First-principles data

When Cs2AgScCl6 in Fm-3m is calculated with r2SCAN meta-GGA, the net magnetization is 0.0 μ_B/atom.
We ran r2SCAN meta-GGA on Tb2Hf2O5Se2 in I4/mmm (remark: 4f moments left out) and found that its net magnetization is 0.0 μ_B/atom.
We ran r2SCAN meta-GGA on Cu5Ge2 in Cmcm and found that its net magnetization is 0.0 μ_B/atom.
When trigonal GeSb4Te7 is calculated with optB86b-vdW, the net magnetization is 0.0 μ_B/atom.
When Cs4V2O7 in C2/m is calculated with r2SCAN+U, the net magnetization is 0.0 μ_B/atom.
When PrAl2Si2 in P-3m1 is calculated with vdW-DF-cx (remark: 4f moments left out), the net magnetization is 0.0 μ_B/atom.
When half-Heusler TiNiSb is calculated with DFT (PBEsol), the net magnetization is 0.0 μ_B/atom.
When RbHg2In4 in I4/mmm is calculated with r2SCAN+rVV10, the net magnetization is 0.0 μ_B/atom.
We ran HSE06 hybrid DFT on Sr3Al2O6 in R-3 and found that its net magnetization is 0.0 μ_B/atom.
When KAu4Ga4 in P42/nmc is calculated with r2SCAN+rVV10, the net magnetization is 0.0 μ_B/atom.
We ran HSE06 hybrid DFT on MgS in F-43m and found that its net magnetization is 0.0 μ_B/atom.
When Sr4IrO6 in R-3c is calculated with r2SCAN meta-GGA (remark: the magnetic order is undecided), the net magnetization is 0.1 μ_B/atom.
When NiSi in Pmmn is calculated with r2SCAN meta-GGA, the net magnetization is 0.0 μ_B/atom.
When Ca2NiWO6 in Fm-3m is calculated with r2SCAN+U, the net magnetization is 0.0 μ_B/atom.
We ran r2SCAN meta-GGA on LaGaOS2 in Pbcm and found that its net magnetization is 0.0 μ_B/atom.
When TmCu2Ge2 in I4/mmm is calculated with r2SCAN+rVV10 (remark: 4f moments left out), the net magnetization is 0.0 μ_B/atom.
When Fe3GaSi2 in P6/mmm is calculated with r2SCAN meta-GGA, the net magnetization is 0.0 μ_B/atom.
When BaCaAg in P21/c is calculated with DFT (PBEsol), the net magnetization is 0.0 μ_B/atom.
We ran HSEsol on CuPt-ordered InGaAs2 in R3m and found that its net magnetization is 0.0 μ_B/atom.
When NdCu3S3 in P-31m is calculated with HSE06 hybrid DFT (remark: 4f moments left out), the net magnetization is 0.0 μ_B/atom.
When MgHg2Cd2Te5 in I-4m2 is calculated with r2SCAN+rVV10, the net magnetization is 0.0 μ_B/atom.
When TbS in Pm-3m is calculated with DFT (PBEsol) (remark: 4f moments left out), the net magnetization is 0.0 μ_B/atom.
We ran r2SCAN meta-GGA on Zr6Ge2O in P4/mnc and found that its net magnetization is 0.0 μ_B/atom.
We ran r2SCAN+U on NiAs2O6 in P-31m and found that its net magnetization is 0.0 μ_B/atom.